Computed values

crystal, symmetry, system, functional, result
Zr3NbC4, "R-3m, #166", -, r²SCAN, computed E_gap 0.0 eV
CuCoNi, "I4mm, #107", -, GGA-PBEsol, electronic density of states near the Fermi level (within about 0.2 eV) 0.888 states/eV per atom; Fermi velocity averaged over the Fermi surface 3.193 10⁵ m/s; spin polarization near the Fermi level -64.25 %; largest single-site spin moment (m_max) 1.628 μ_B
AgP2BiSe6, -, "freestanding sheet, ε_biax = -3% in plane", PW91, computed lowest direct bandgap 1.590 eV
CuIn2AsS2, I-4m2, -, GGA-PBEsol, volume 23 Å³ per atom